Simulation summary

At the r2SCAN level, MgIn4Sn3 (Immm, orthorhombic) shows a states at Fermi level with spin-orbit coupling of 0.40 per eV per atom. At the r2SCAN+rVV10 shifted to the HSE06 gap level, C11H7Co2N3O7 (P-1) shows a refractive index at 589 nm (at 14° from a) of 1.62, a refractive index at 589 nm (at 31° from b) of 1.85 and a refractive index at 589 nm (at 38° from c) of 1.89. According to r2SCAN, Hf2RhAs (P21/m, monoclinic) has a reflectance (450 nm) of 42 %, a reflectance (550 nm) of 45 %, a reflectance (633 nm) of 45 % and a reflectance (650 nm) of 45 %. According to r2SCAN+U, Np2AmO6 (P-3m1, trigonal) has an interband ε2 (0.5 eV) of 6.8, an interband ε2 (0.75 eV) of 3.6, an interband ε2 (1 eV) of 2.7, an interband ε2 (1.25 eV) of 2.1, an interband ε2 (1.5 eV) of 1.5 and an interband ε2 (2 eV) of 2.8. According to r2SCAN, half-Heusler HfPtGe has a nearest neighbours (Hf–Pt) of 2.66 Å and a nearest neighbours (Pt–Ge) of 2.66 Å. According to r2SCAN, Zr3Fe2Co (P4/mmm, tetragonal) has a mean interband ε2 from 800 to 2500 nm of 19. According to r2SCAN, Na3LiZnRuO6 (C2, monoclinic) has a distance to the next valence band of its spin of 0.01 eV. At the HSE06 level, C26H20N2O4S4 (P-1, triclinic) shows a computed least direct gap of 1.72 eV and a computed band gap with spin-orbit coupling of 1.72 eV. According to r2SCAN+rVV10, C8H16CaO9P2 (C2/c) has a nearest neighbours (H–O) of 0.97 Å, a nearest neighbours (H–C) of 1.09 Å, a nearest neighbours (C–C) of 1.39 Å, a nearest neighbours (P–O) of 1.52 Å and a nearest neighbours (Ca–O) of 2.35 Å. At the r2SCAN level, Rh2FeIn (P4/mmm) shows a unscreened plasma energy of free electrons of 2.86 eV, a least unscreened plasma energy over polarisations of 2.70 eV, a lowest plasmon of 16.65 eV, a sunlight absorbed by an opaque piece of 42 %, a daylight through a 10 nm film of 14 % and a width of hyperbolic range of 0.00 eV. According to r2SCAN, Sr2Mn2Si2C (C2/m, monoclinic) has an elastic constant (C44) of 66.2 GPa, an elastic constant (C55) of 46.8 GPa, an elastic constant (C66) of 53.2 GPa, an elastic constant (C15) of 4.0 GPa, an elastic constant (C25) of 0.1 GPa and an elastic constant (C35) of -21.1 GPa. According to r2SCAN, La2Rh3PtGa4 (P-4m2, tetragonal) has a colour CIELAB (L*) of 78, a colour CIELAB (a*) of -4, a colour CIELAB (b*) of -1 and a colour CIELAB (C*) of 4.